Computed values

We ran G0W0@r²SCAN on BiZrO4 (P-1) and found that its theoretical band gap by G0W0 is 2.34 eV.
When rhombohedral MgZr2N (10-14) (#166) is calculated with DFT (r2SCAN), the surface energy is 1.41 J/m2.
When Na4WO5 (P-1) is calculated with DFT (r2SCAN), the density is 4.98 g/cm³, the energy above competing phases is -131 meV/atom and the cohesive energy is 4.82 eV/atom.
When cubic TiNiSb (1 0 0) (#216) is calculated with r²SCAN+rVV10, the work function is 4.08 eV.
When orthorhombic Rb2TiP2 (#72) is calculated with optB86b-vdW, the net moment is 0.00 μB/atom.
When orthorhombic CsDyHgTe3 (#63) is calculated with HSE06+D3, the energy of formation is -1.18 eV/atom.
We ran HSEsol on monoclinic Ag8In8Te7Se8Cl (#5) and found that its density is 5.79 g/cm³ and its energy above competing phases is 59 meV/atom.
We ran DFT (r2SCAN) on tetragonal CdIn2SnP4 (#121) and found that its density is 4.74 g/cm³, its energy above competing phases is 1 meV/atom and its cohesive energy is 3.11 eV/atom.
When tetragonal Pb4Zr3TiO12 (1 0 3) (#107) is calculated with DFT (r2SCAN), the surface energy is 0.96 J/m2.
We ran DFT (r2SCAN) on orthorhombic Sc3Ga2Ge3 (1 1 4) (#63) and found that its surface energy is 0.95 J/m2.
We ran DFT (r2SCAN) on trigonal BaTa2O6 (#162) and found that its energy of formation is -3.27 eV/atom.
We ran r²SCAN+rVV10 on monoclinic K7NaPb4Cl16 (#8) and found that its bulk modulus is 21 GPa.
When the (100) surface of Pd4S (P-421c) is calculated with DFT (r2SCAN), the adsorption energy of S by r2SCAN is -2.189 eV.
We ran DFT (r2SCAN) on tetragonal Au2RhIn (#123) and found that its bulk modulus is 161 GPa.
We ran DFT (r2SCAN) on LiSnF5 (C2/c) and found that its volume is 14.2 Å³/atom.
When hexagonal NdNi3Ga2 (10-10) (#189) is calculated with DFT (r2SCAN), the adsorption energy of whole H2S in r2SCAN is -0.72 eV.
We ran DFT (r2SCAN) on rhombohedral Cs2Pd2Au (#166) (remark: the magnetic order is undecided) and found that its net moment is 0.05 μB/atom.
We ran DFT (r2SCAN) on orthorhombic Bi3TaO7 (#20) and found that its density is 9.33 g/cm³, its energy above competing phases is 20 meV/atom and its cohesive energy is 5.05 eV/atom. As measured, Bi3TaO7 (phase not stated) has a density of 9.327 g/cm³ (from XRD lattice parameters).
When RbCuZrTe3 (Cmcm) is calculated with r²SCAN+rVV10, the net moment is 0.00 μB/atom.
When orthorhombic Er2Mg3In3 (#47) is calculated with r²SCAN+rVV10, the energy of formation is -0.41 eV/atom.
When orthorhombic Ti2Te (0 0 1) (#62) is calculated with DFT-PBEsol, the surface energy is 1.32 J/m2.
We ran the study of doping limits (r²SCAN+rVV10, against HSE06's band edges) on tetragonal CaPr2Te4 (#122) and found that its n-type doping limit below the conduction-band bottom is -0.12 eV and its p-type doping limit above the valence-band top is 0.96 eV.
We ran HSEsol on Mg8Hg3RuS12 (P1) and found that its energy of formation is -1.06 eV/atom.
When trigonal Mn2NbS6 (#162) is calculated with r²SCAN+rVV10, the bulk modulus is 39 GPa.